Within PBEsol, orthorhombic Ti3SiB (space group Cmcm, No. 63) (P = 6 GPa) is found to have a density of states within about 0.2 eV of the Fermi level of 0.646 states/eV per atom.